DFT results

Crystal	Space group	System	Method	Remark	Result
single adatom of Mo on Co(0001) with one quarter of its top-layer sites taken by Ir	-	-	transition-state theory on r2SCAN+rVV10 with RPBE's prefactor	not checked against measurements; functionals disagree on its spin; the added element's arrangement is assumed	surface-diffusion hop rate per path, lowest-barrier direction, 25 °C 2.2e+08 s⁻¹; surface-diffusion hop rate per path, lowest-barrier direction, 100 °C 1.5e+09 s⁻¹; surface-diffusion hop rate per path, lowest-barrier direction, 250 °C 1.4e+10 s⁻¹; surface-diffusion hop rate per path, lowest-barrier direction, 400 °C 4.6e+10 s⁻¹
beta-Si3N4	P63/m	P on Si's site, charge 0, spin 1/2, about C1 symmetry, nucleus: P with 4 N at 1.67 to 1.81 Å, part of the defect and with the most spin	DD-PBE0 on HSE06 geometries	this charge is never the stable one; the isotropic part lacks core polarization	³¹P Fermi contact hyperfine constant 713 MHz; b(³¹P) (A∥ = a + 2b) 123 MHz
monoclinic ZrO$_{2}$	P2$_{1}$/c, No. 14	$\mathrm{Cl_{O}}$ defect, q = +1, 3-fold coordinated O site, host O–Zr bond lengths 2.05–2.16 Å	r2SCAN	such values missed their lab check	initial-state O 1s core-level binding energy shift relative to the pristine crystal for an atom 4.4 Å from the defect center 0.50 eV; initial-state O 1s core-level binding energy shift relative to the pristine crystal for an atom 4.5 Å from the defect center 0.32 eV
appearance of Cl⁺ from gaseous HfCl$_{2}$I under electron impact (co-products: HfClI + 2 e⁻)	-	-	PBE0-D3(BJ)//ωB97X-D3(BJ)	not checked against measurements	thermochemical threshold E$_{th}$(0 K) 18.22 eV
Al-substituted SiGe (F-43m, 3.12% Al occupancy on the Ge site, 7.3×10²⁰ cm⁻³)	-	chemically ordered alloy, periodic neutral impurities, r2SCAN lattice of the undoped host, spin-orbit coupling neglected	LAK on r2SCAN geometries	not checked against measurements	no. of itinerant holes per dopant atom 1
diamond-cubic Ge	Fd-3m	C on Ge's site next to interstitial F, at the measured lattice, charge +1	r2SCAN	such values missed their lab check; one k-point can split like atoms by about 0.3 eV	initial-state Ge 2p core-level binding energy shift relative to the pristine crystal for an atom 1.3 Å from the defect center 1.19 eV; mean initial-state Ge 2p binding energy shift of 2 atoms at 2.5 Å from the defect centre, relative to the pristine crystal 0.69 eV; initial-state Ge 2p BE shift vs. pristine bulk (one atom at 3.3 Å from the defect center, lower-valued of 2 distinct environments there) 0.52 eV; Ge 2p BE shift vs. defect-free bulk in the initial-state approximation (single atom 3.3 Å from the defect centre, higher-valued of 2 environments at this distance) 0.90 eV; mean initial-state Ge 2p binding energy shift of 2 atoms at 3.4 Å from the defect centre, relative to the pristine crystal 0.30 eV; mean initial-state Ge 2p binding energy shift of 2 atoms at 3.5 Å from the defect centre, relative to the pristine crystal 0.31 eV
Co(CO)$_{3}$(NO) adsorbate on the silicon-terminated (111) face of CoSi$_{2}$ already covered by 16.1 additional silicon atoms per square nanometer	-	slab area 1.12 × 10⁻¹⁴ cm² per cell	rev-vdW-DF2	-	adsorbate N–O bond length 1.45 Å
an isolated pair of neutral Ne and Tc atoms	-	lowest electronic state found, relative to the separate atoms	scalar-relativistic r2SCAN	not checked against measurements	interatomic potential at 0.5 Å 867.0 eV; interatomic potential at 0.6 Å 473.3 eV; interatomic potential at 0.7 Å 269.1 eV
H-containing amorphous SiBCN (8 at.% H, simulated as Si$_{28}$B$_{24}$N$_{54}$C$_{8}$H$_{10}$)	-	reaction B-N + H2O → B-OH + H-N of one molecule with one B-N bond, attack at the B of one BN3 unit, 1.43 Å bond taken as typical, leaving N shared by 3 B at 111° and 123° to this bond	rev-vdW-DF2 on r2SCAN+rVV10 geometries	the same calculation in r2SCAN+rVV10 missed its lab check on reaction energies; the glass is a bond-switching model; this glass's gap and easiest reactions may be those of defects; the attacked bond doesn't fully break	energy change on reaction, starting from the free gas and the gas-free glass (negative when favoured) 0.30 eV
the gas-phase dissociative electron attachment e⁻ + SeMe(iPr) → SeMe + iPr⁻	-	-	PBE0-D3(BJ)//ωB97X-D3(BJ)	not checked against measurements	thermochemical threshold E$_{th}$(0 K) 2.83 eV
metal-insulator-metal stack of monoclinic (010) ZrO$_{2}$ with (001) TiN electrodes and an additional oxygen dose of 5.5 × 10¹⁴ atoms/cm²	-	O atom (bonded to 5 Ti at 2.08 to 2.33 Å; 0.1 Å from the defect's centre; in the electrode's outer plane) at an N vacancy (in the electrode's outer plane) in a stack	LAK ΔSCF on r2SCAN geometries	atoms' shifts narrowly missed their lab check; one small model of the interface; includes a wider rearrangement of the stack; atoms move off their sites; the shift's zero is unsure by a few tenths of an eV	O 1s binding energy minus its mean over atoms 3 to 5.5 Å from the metal in monoclinic ZrO$_{2}$(010) without the defect 0.02 eV
hexagonal CsC$_{8}$	P6/mmm, No. 191	r²SCAN geometry	r2SCAN + SOC	-	average carrier speed at the Fermi level 6.86 ×10⁵ m/s